Crystal  Symmetry  System  Theory  Lattice constant a [Å]  Unit-cell parameter c [Å]  Average bond length at the dopant site (8 nearest neighbors) [Å]  Relative change in mean atomic volume [%]
CrKNa₂O₄  I-42m  strontium dopant on a potassium site (Sr_{K}), 1 out of 4  DFT-r2SCAN  5.728  7.062  2.688  -1.590